DFT results

1. 2L-TaRhTe4: r2SCAN+rVV10 normal stiffness 54.8 GPa/nm, shear stiffness Ks 18.8 GPa/nm, interlayer gap d_gap (nucleus to nucleus) 2.77 Å
2. YI3 (0001)/TmOI (001) junction: r2SCAN+rVV10 ideal work of separation (W_sep) 0.195 J m-2, smallest cross-interface atomic separation 4.12 Å, interface dipole Δ -0.0162 eV
3. Sr3GeO (010) with a W5Si3 (100) overlayer: r2SCAN+rVV10 with HSE06 band edges (remark: this method failed a lab check: a barrier's change between two metals on one substrate) φBn 0.936 eV, φBp -0.278 eV
4. CoSi (110)/BaZrN2 (001) junction, lattice match 2: r2SCAN+rVV10 smallest cross-interface atomic separation 1.78 Å, interface dipole Δ 4.08 eV
5. hexagonal GaN (11-20)/ZnGa2S4 (100) junction: r2SCAN+rVV10 with HSE06 band edges valence band offset of GaN with respect to ZnGa2S4 1.96 eV, conduction band offset of GaN with respect to ZnGa2S4 1.59 eV
6. AgAlS2 (101)/cubic SrZrO3 (100) junction: r2SCAN+rVV10 with HSE06 band edges valence band offset of AgAlS2 with respect to SrZrO3 1.35 eV, conduction band offset of AgAlS2 with respect to SrZrO3 -0.304 eV
7. Pb3Ni gate electrode on a-HfO2: r²SCAN (remark: a learned potential made the glass; this method failed a lab check: effective work function on HfO₂) metal gate effective work function 4.22 eV
8. 4H SiC (11-20)/InBr (010) junction, lattice match 2: r2SCAN+rVV10 ideal work of separation (W_sep) 1.09 J m-2, smallest cross-interface atomic separation 2.32 Å, interface dipole Δ 1.16 eV
9. Ti5Si4 (001)/RuGe (100) junction: r2SCAN+rVV10 smallest cross-interface atomic separation 2.33 Å, interface dipole Δ -0.647 eV
10. R3m InSe(0001) on F-43m BeSe(111)A, fit 2: r2SCAN+rVV10 with HSE06 band edges valence band offset of InSe with respect to BeSe -0.152 eV, conduction band offset of InSe with respect to BeSe -2.36 eV
11. a-Al0.5Si0.5O1.27N0.32–GaN interface: dielectric-dependent PBE0 (remark: a learned potential made the glass) computed Eg of the dielectric 6.89 eV
12. Pm-3m NdZn(100) on Pmc21 ScAlN2(010) [wurtzite (10-10)]: r2SCAN+rVV10 with HSE06 band edges (remark: this method failed a lab check: a barrier's change between two metals on one substrate; 4f levels left out) φBn 1.93 eV, φBp 2.28 eV